Simulation summary

| Formula | Case | Theory | Remark | H_rel (298 K, separated reactants as zero) [kJ mol⁻¹] |
|---|---|---|---|---|
| intermediate of the gas-phase reaction HfI4 + HOSiH2OSiH2OH → Hf(OSiH2OSiH2OH)I3 + HI | singlet, whose only reacting bonds are the old Hf-I and the old H-O and the new Hf-O and the new H-O; path: proton relay through the neighboring OH; second reactant: a molecular model of a pair of neighbouring silanols; surface modeled: silica | ωB97M-V//ωB97X-D3(BJ) | not checked against measurements | -59.8 |
| product complex (PC) of CH3CH2OH(g) + Si(OCH3)(OSiH3)3(g) → CH3OH(g) + Si(OSiH3)3(OCH2CH3)(g) | singlet; second reactant: a molecular model of a methoxy group; surface modeled: silica | PBE0-D3(BJ)//ωB97X-D3(BJ) | not checked against measurements | -30.5 |
| initial complex formed between Al(CH3)2Cl and N2H4 in the gas phase before protolytic cleavage to Al(NH2NH)(CH3)Cl and CH4 | multiplicity = 1 | PW6B95-D3(BJ)//ωB97X-D3(BJ) | not checked against measurements | -118.8 |
| reactant complex of the gas-phase insertion MoH2Cp2 + SiCl2 → MoH(SiHCl2)Cp2 | multiplicity = 1 | r2SCAN-D4//ωB97X-D3(BJ) | not checked against measurements | -72.0 |